Computed values

| Compound | Symmetry | System | Method | Remark | Result |
|---|---|---|---|---|---|
| HfO2 | Pca21 | La on Hf's site, charge 0, spin 1/2, about C1 symmetry, nucleus: O with 1 O at 2.08 Å, 2 Hf at 2.09 to 2.10 Å and 1 La at 2.32 Å, with the most spin | PBEsol on HSE06 geometries | a lower, rearranged state exists; the electron may be partly the host's own | isotropic ¹⁷O hyperfine coupling a -36.1 MHz; axial ¹⁷O hyperfine coupling b (A∥ = a + 2b) -69.3 MHz; quadrupole coupling eQVzz/h of ¹⁷O -6.63 MHz; net spin on the atom (in its Voronoi cell) 0.432 electrons |
| ZrSiO4 (zirconium silicate) | I4_1/amd | point defect P_Si, charge -2, spin 1/2, about C1 symmetry, nucleus: O with 1 P at 1.83 Å and 2 Zr at 2.04 to 2.09 Å, 1.83 Å from the atom with the most spin | r²SCAN on HSE06 geometries | this charge is never the stable one; in a test radical the isotropic part was over 25% off the all-electron value | isotropic ¹⁷O hyperfine coupling a -125 MHz; axial ¹⁷O hyperfine coupling b (A∥ = a + 2b) -17.0 MHz |
| wurtzite ZnO | P63mc | Ir on Zn's site, charge +2, spin 1/2, about Cs symmetry, nucleus: O with 3 Zn at 2.01 to 2.03 Å and 1 Ir at 2.07 Å, 2.07 Å from the atom with the most spin | PBEsol on HSE06 geometries | sensitive to the k-mesh; rough, as it's sensitive to the k-mesh | isotropic ¹⁷O hyperfine coupling a -5.49 MHz; axial ¹⁷O hyperfine coupling b (A∥ = a + 2b) -1.92 MHz |
| rutile TiO2 | P42/mnm | Pt on Ti's site, charge +2, spin 1, about C1 symmetry, nucleus: O with 3 Ti at 1.91 to 2.00 Å, 2.77 Å from the atom with the most spin, mean of 2 alike | PBEsol on HSE06 geometries | - | isotropic ¹⁷O hyperfine coupling a -0.79 MHz; axial ¹⁷O hyperfine coupling b (A∥ = a + 2b) -1.74 MHz; net spin on the atom (in its Voronoi cell) 0.021 electrons |
| cubic yttrium oxide | - | Al_Y-Al_Y complex, charge -1, spin 1/2, on the Y site with 6 O at a mean 2.28 Å and the Y site with 6 O at a mean 2.28 Å, about C1 symmetry, nucleus: O with 1 Al at 1.86 Å and 3 Y at 2.37 to 2.40 Å, 2.4 Å from the atom with the most spin | PBEsol on HSE06 geometries | - | isotropic ¹⁷O hyperfine coupling a -19.7 MHz; axial ¹⁷O hyperfine coupling b (A∥ = a + 2b) -1.63 MHz; quadrupole coupling eQVzz/h of ¹⁷O -1.95 MHz; net spin on the atom (in its Voronoi cell) 0.043 electrons |
| cassiterite (tin dioxide) | - | point defect Rh_Sn, charge 0, spin 1/2, about D2h symmetry, nucleus: O with 1 Rh at 2.01 Å and 2 Sn at 2.06 to 2.07 Å, 2.01 Å from the atom with the most spin, mean of 4 alike | DD-PBE0 on HSE06 geometries | - | isotropic ¹⁷O hyperfine coupling a -2.01 MHz; axial ¹⁷O hyperfine coupling b (A∥ = a + 2b) -5.27 MHz; quadrupole coupling eQVzz/h of ¹⁷O 7.52 MHz; net spin on the atom (in its Voronoi cell) 0.021 electrons |
| argutite (germanium dioxide) | - | point defect Ag_Ge, charge -1, spin 1, about D2h symmetry, nucleus: O with 2 Ge at 1.82 Å and 1 Ag at 2.04 Å, 2.04 Å from the atom with the most spin, mean of 2 alike | r²SCAN on HSE06 geometries | in a test radical the isotropic part was over 25% off the all-electron value | isotropic ¹⁷O hyperfine coupling a -59.6 MHz; axial ¹⁷O hyperfine coupling b (A∥ = a + 2b) -11.7 MHz |
| ordered Hf0.5Zr0.5O2 | Pc | Al_Hf-N_O complex, polar orthorhombic phase, Hf and Zr in alternate (001) planes, charge +3, spin 1/2, on the O site with 2 Hf and 1 Zr at a mean 2.11 Å, about C1 symmetry, nucleus: O with 1 Al at 1.89 Å, 1 Hf at 2.15 Å and 2 Zr at 2.23 to 2.28 Å, 2.61 Å from the atom with the most spin | DD-PBE0 on HSE06 geometries | - | isotropic ¹⁷O hyperfine coupling a -0.75 MHz; axial ¹⁷O hyperfine coupling b (A∥ = a + 2b) -1.97 MHz; quadrupole coupling eQVzz/h of ¹⁷O -1.84 MHz; net spin on the atom (in its Voronoi cell) 0.010 electrons |
| m-zirconia | - | point defect Te_O, charge +1, spin 1/2, on the O site with 3 Zr at a mean 2.09 Å, about C1 symmetry, nucleus: O with 3 Zr at 2.05 to 2.31 Å, 2.64 Å from the atom with the most spin | PBEsol on HSE06 geometries | this charge is never the stable one | isotropic ¹⁷O hyperfine coupling a -14.5 MHz; axial ¹⁷O hyperfine coupling b (A∥ = a + 2b) -14.6 MHz; quadrupole coupling eQVzz/h of ¹⁷O -0.48 MHz; net spin on the atom (in its Voronoi cell) 0.099 electrons |
| rock salt magnesium oxide | - | B_Mg-Na_Mg complex, charge +1, spin 1/2, about C1 symmetry, nucleus: O with 5 Mg at 2.02 to 2.06 Å, 3.14 Å from the atom with the most spin | r²SCAN on HSE06 geometries | in a test radical the isotropic part was over 25% off the all-electron value | isotropic ¹⁷O hyperfine coupling a -5.60 MHz; axial ¹⁷O hyperfine coupling b (A∥ = a + 2b) -7.14 MHz |
| bixbyite In2O3 | Ia-3 | Se on O's site, charge +1, spin 1/2, about C1 symmetry, nucleus: O with 4 In at 2.22 to 2.49 Å and 1 Se at 2.36 Å, 2.36 Å from the atom with the most spin | r²SCAN on HSE06 geometries | this charge is never the stable one; in a test radical the isotropic part was over 25% off the all-electron value | isotropic ¹⁷O hyperfine coupling a -123 MHz; axial ¹⁷O hyperfine coupling b (A∥ = a + 2b) -55.5 MHz |
| HfSiO4 (hafnium silicate) | I4_1/amd | B_Si-Si_Hf complex, charge -2, spin 1/2, about Cs symmetry, nucleus: O with 1 Si at 1.60 Å and 1 Hf at 2.17 Å, 2.28 Å from the atom with the most spin | DD-PBE0 on HSE06 geometries | - | isotropic ¹⁷O hyperfine coupling a -116 MHz; axial ¹⁷O hyperfine coupling b (A∥ = a + 2b) -8.27 MHz; quadrupole coupling eQVzz/h of ¹⁷O 2.89 MHz; net spin on the atom (in its Voronoi cell) 0.070 electrons |
| antiferrodistortive strontium titanate | - | point defect Ru_Ti, charge -1, spin 1/2, about C4h symmetry, nucleus: O with 2 Ti at 1.94 to 1.98 Å and 2 Sr at 2.66 to 2.69 Å, 4.26 Å from the atom with the most spin, mean of 4 alike | PBEsol on HSE06 geometries | some of the distortion may be the host's own | isotropic ¹⁷O hyperfine coupling a -0.41 MHz; axial ¹⁷O hyperfine coupling b (A∥ = a + 2b) -0.98 MHz; quadrupole coupling eQVzz/h of ¹⁷O -0.56 MHz; net spin on the atom (in its Voronoi cell) 0.006 electrons |
| zinc blende gallium phosphide | F-43m | O_P-Vac_Ga complex, charge -1, spin 1/2, about C1 symmetry, nucleus: O with 3 Ga at 1.99 Å, part of the defect, 4.23 Å from the atom with the most spin | DD-PBE0 on HSE06 geometries | - | isotropic ¹⁷O hyperfine coupling a 0.19 MHz; axial ¹⁷O hyperfine coupling b (A∥ = a + 2b) -0.24 MHz; quadrupole coupling eQVzz/h of ¹⁷O 7.44 MHz; net spin on the atom (in its Voronoi cell) 0.002 electrons |
| α-alumina | - | C_O-C_O complex, charge +1, spin 1/2, about C1 symmetry, nucleus: O with 4 Al at 1.84 to 1.98 Å, 3.74 Å from the atom with the most spin | PBEsol on HSE06 geometries | - | isotropic ¹⁷O hyperfine coupling a -16.8 MHz; axial ¹⁷O hyperfine coupling b (A∥ = a + 2b) -3.33 MHz; quadrupole coupling eQVzz/h of ¹⁷O 2.46 MHz; net spin on the atom (in its Voronoi cell) 0.022 electrons |
| InGaZnO4 (IGZO) | P2/m | vanadium replacing gallium, Ga and Zn ordered in rows, charge 0, spin 1, about Cs symmetry, nucleus: O with 1 V at 1.89 Å, 2 Zn at 1.98 Å and 1 Ga at 2.15 Å, 1.89 Å from the atom with the most spin | DD-PBE0 on HSE06 geometries | - | isotropic ¹⁷O hyperfine coupling a 3.19 MHz; axial ¹⁷O hyperfine coupling b (A∥ = a + 2b) -2.14 MHz; quadrupole coupling eQVzz/h of ¹⁷O 2.20 MHz; net spin on the atom (in its Voronoi cell) 0.016 electrons |
| β-gallium oxide | C2/m | Ca_Ga-Fe_Ga complex, charge +1, spin 3/2, on the Ga site with 6 O at a mean 2.00 Å and the Ga site with 6 O at a mean 2.00 Å, about C1 symmetry, nucleus: O with 1 Fe at 1.91 Å and 3 Ga at 1.91 to 2.25 Å, 1.91 Å from the atom with the most spin | PBEsol on HSE06 geometries | the ground state is unsure | isotropic ¹⁷O hyperfine coupling a -1.41 MHz; axial ¹⁷O hyperfine coupling b (A∥ = a + 2b) 2.55 MHz; quadrupole coupling eQVzz/h of ¹⁷O -4.48 MHz; net spin on the atom (in its Voronoi cell) -0.014 electrons |
| 4H-SiC | P63mc | Ga on Si's site next to O on C's site, 4H polytype, charge 0, spin 1/2, on the hexagonal site of Si and the quasi-cubic site of C, about C1 symmetry, nucleus: O with 2 Si at 1.76 Å and 1 Ga at 2.15 Å, part of the defect, 2.45 Å from the atom with the most spin | PBEsol on HSE06 geometries | - | isotropic ¹⁷O hyperfine coupling a -235 MHz; axial ¹⁷O hyperfine coupling b (A∥ = a + 2b) -5.90 MHz; net spin on the atom (in its Voronoi cell) 0.090 electrons |
| alpha-quartz silica | P3_221 | Zr_Si-Na_i complex, charge 0, spin 1/2, about C1 symmetry, nucleus: O with 1 Si at 1.58 Å, 1 Zr at 2.06 Å and 1 Na at 2.14 Å, 2.06 Å from the atom with the most spin | HSE06 | this charge is never the stable one | isotropic ¹⁷O hyperfine coupling a -9.11 MHz; axial ¹⁷O hyperfine coupling b (A∥ = a + 2b) -3.11 MHz; quadrupole coupling eQVzz/h of ¹⁷O -3.52 MHz; field-gradient asymmetry η 0.20; net spin on the atom (in its Voronoi cell) 0.048 electrons; net s spin on the atom (in its PAW sphere) 0.001 electrons |